Calculated properties

rock-salt rubidium iodide (Fm-3m, #225); HSE06+D3; NAC-corrected ω_max at Γ 110 1/cm; longitudinal optical phonon frequency at the Γ point 110 1/cm; vs experimental value: zone-centre LO phonon 106 cm⁻¹ (NaCl structure, hyper-Raman)
lithium metagermanate (Cmc2₁, #36); PBE; NAC-corrected ω_max at Γ 853 1/cm
orthorhombic aluminum tungstate; PBE; NAC-corrected ω_max at Γ 1020 1/cm
cadmium oxide (Fm-3m, #225); vdW-DF-cx (remark: the same as without the splitting, since it is a metal in vdW-DF-cx); NAC-corrected ω_max at Γ 260 1/cm; vs experimental value: zone-centre LO phonon 527 cm⁻¹ (cubic)
rock-salt AgBr (Fm-3m); HSE06+D3; NAC-corrected ω_max at Γ 136 1/cm; longitudinal optical phonon frequency at the Γ point 136 1/cm; vs experimental value: zone-centre LO phonon 139 cm⁻¹ (low-temperature value where available)
Td-tungsten ditelluride; MS2 (remark: the same as without the splitting, since it is a metal in MS2); NAC-corrected ω_max at Γ 245 1/cm
chalcostibite copper antimony disulfide; BLYP; NAC-corrected ω_max at Γ 317 1/cm
chalcopyrite CuGaS2 (I-42d); PBEsol, harmonic, on the crystal relaxed again in that; NAC-corrected ω_max at Γ 381 1/cm
URu₂Si₂ (I4/mmm, #139); vdW-DF2 (remark: the same as without the splitting, since it is a metal in vdW-DF2); NAC-corrected ω_max at Γ 364 1/cm
rhombohedral bismuth telluride; BLYP (remark: it relaxed far from the starting structure); NAC-corrected ω_max at Γ 130 1/cm
cubic BaZrO3 (Pm-3m); r²SCAN+D4; NAC-corrected ω_max at Γ 697 1/cm
perovskite potassium tantalate; B3LYP; NAC-corrected ω_max at Γ 785 1/cm